Fe$_4$S$_2$TeSe, nanosheet | DFT-PBE (remark: doubtful: the cell and its end members may not have kept one structure) | mixing enthalpy ΔH$_{mix}$ with respect to Fe$_2$SSe and Fe$_2$STe in the same 2D structure -1.120 meV/atom